DFT results

formula; symmetry; case; theory; remark; result
the aqueous oxidation of the Si-H bond of Si(SiH3)F2-H (a cluster model of silicon) by HO2⁻; -; 3 further explicit waters, etchant at 1 mol/L, multistep oxidation; LC-ωPBE-D3(BJ)/SMD//B3LYP-D4; this method missed its lab check; "G_rel of the reactant complex (RC) at 25 °C, with the infinitely separated reactants set to zero 20.4 kJ/mol; Gibbs free energy change for forming the intermediate adduct from the separated reactants at 25 °C -44.8 kJ/mol; ΔG(TS2) vs. separated reactants (O–H formation, Si–H and O–O scission, H transfer, 25 °C) 44.3 kJ/mol; Gibbs free energy change from the separated reactants to the product complex at 25 °C -499.6 kJ/mol"
Mo(110)-(2×1) with 0.5 ML of O in threefold hollow sites; -; "F atom (in C5HF6O2; bonded to C; one of 6 alike) of reacted hexafluoroacetylacetone (enol) (split into C5HF6O2 (on Mo) and H (on O)), 0.89 nm⁻² coverage"; r2SCAN ΔSCF on r2SCAN+rVV10 geometries; "not checked against measurements; other products may be lower"; "core-level F 1s binding-energy shift (relative to F bonded to C in gaseous Hhfac, 1.32 Å from its heavy neighbour, after adding the adsorbate-free surface's work function) -2.37 eV; initial-state part of the F 1s shift (relative to F bonded to C in gaseous Hhfac, 1.32 Å from its heavy neighbour, after adding the adsorbate-free surface's work function) -0.08 eV; final-state (screening) part of the F 1s shift (relative to F bonded to C in gaseous Hhfac, 1.32 Å from its heavy neighbour, after adding the adsorbate-free surface's work function) -2.29 eV"
InGaZnO4; P2/m; Si on Ga's site next to a vacancy of Ga, Ga and Zn ordered in rows, charge -1, spin 1/2, about C1 symmetry, nucleus: Zn with 4 O at 1.91 to 2.01 Å, 2.27 Å from the atom with the most spin; DD-PBE0 on HSE06 geometries; "this charge is never the stable one; the isotropic part lacks core polarization"; "a_iso(⁶⁷Zn) -29.2 MHz; ⁶⁷Zn anisotropic hyperfine constant b (A∥ = a + 2b) 3.50 MHz"
alpha-germanium; -; Ni_{i} center, charge state q = 0; DFT-r2SCAN; rough, as an atom is too loosely held to be harmonic; "on-site force constant of Ni along the softest direction 0.9 eV/Å²; Ni self-force constant in the principal direction of intermediate stiffness 4.7 eV/Å²; Ni self-force constant along the stiffest principal axis 4.7 eV/Å²"